The neutral point defect Va_Pt (site 3 of 4) in Ca2Pt7CuP3 (I-4m2, #119) (26-atom cell, from the pure elements) was studied in LDA (remark: doubtful: it includes the strain energy of another functional's geometry), where its E_f equals 1.85 eV.

The (001) face of Zr4Al (I4/m, #87) (4.2 Å film) was studied in PBEsol, where its workfunction equals 3.50 eV.

Within TPSS, Ba2Sr4N3H3 (C2/m) (remark: doubtful: it includes the strain energy of another functional's geometry) is found to have a ΔH_mix relative to Ba2NH (P-3m1) and Sr2NH (P-3m1) of 2.263 meV/atom.

The point defect Sn_Nb in ScNbAs (P4/nmm, #129) (1 in 8) was studied in optB88-vdW, where its electronic DOS in a window of about ±0.4 eV centered on the Fermi energy equals 0.660 states/eV per atom.

Sn substituting for P (next to 1 La, 2 Sc and 3 Y) in LaY2ScP4 (P2/m) (1 in 16) was studied in BLYP, where its electronic DOS in a window of about ±0.4 eV centered on the Fermi energy equals 0.242 states/eV per atom.

A thin (110)-oriented layer of PdAu8 (about 12 Å thick ({100} on the underlying cubic axes), with Li for the outermost Au) was studied in PBEsol, where its workfunction equals 2.82 eV.

Cr substituting for Mn in NaMnO4 (P21/c) (1 in 4) was studied in HSE06, where its cell length a equals 6.021 Å, its unit cell dimension b equals 8.614 Å, its lattice constant c equals 8.914 Å, its average distance from the dopant site to its 4 nearest neighbors equals 1.631 Å and its volume change per atom equals 0.442 %.

Within HSEsol, Br substituting for S in Sc3CrS6 (R-3) (16.7% Br) is found to have a calculated energy gap between occupied and unoccupied states of 1.706 eV, a total magnetic moment per cell of 4 μB and a largest local magnetic moment (spin contribution) of 3.644 μB.